compound, symmetry, case, functional, remark, result
silicon, Fd-3m, "chlorine interstitial at the 30° Shockley partial, Burgers vector 1/6⟨112⟩, line along ⟨110⟩, glide plane (111), core structure: glide set, with its core atoms paired along the line, one defect per 15.4 Å of line", HSE06 on r²SCAN geometries, the same calculation in r2SCAN missed its lab check, "defect–dislocation interaction energy, attraction counted as positive, Fermi energy 0.16 eV above the valence band edge 1.67 eV; defect–dislocation interaction energy, attraction counted as positive, Fermi energy 1.11 eV above the valence band edge 3.07 eV"
iridium, Fm-3m, "He interstitial at the (1/2)⟨110⟩ dislocation of 60° character, Burgers vector 1/2⟨110⟩, line along ⟨110⟩, glide plane (111), one defect per 8.1 Å of line", DFT (PBEsol), the same calculation in r2SCAN missed its lab check in other metals, "defect–dislocation binding energy, positive for attraction 2.81 eV"
gallium nitride, P63mc, "Ga-site Mg at an a-type TED, Burgers vector 1/3⟨11-20⟩, line along [0001], glide plane (1-100), core structure: 5/7 ring, one defect per 10.4 Å of line", r2SCAN meta-GGA, this method missed its lab check in Si; an atom probe ranks the edge and mixed cores the other way, "Eb to the dislocation, attraction positive, EF − E_VBM = 51% of Eg, q = 0 at the core and -1 in the bulk 0.90 eV; segregation energy to the dislocation for charge state 0, sign chosen so that positive means attraction 2.03 eV; segregation energy to the dislocation for charge state -1, sign chosen so that positive means attraction 0.81 eV"
silicon carbide, P63mc, "titanium on the silicon sublattice at the Si core of a basal 30° Shockley partial, 4H polytype, Burgers vector 1/3⟨1-100⟩, line along ⟨11-20⟩, glide plane (0001), core structure: glide set, with its core atoms paired along the line, one defect per 12.3 Å of line", HSE06 on r²SCAN geometries, the same calculation in r2SCAN missed its lab check in Si, "segregation energy to the dislocation for charge state 0, sign chosen so that positive means attraction 0.63 eV"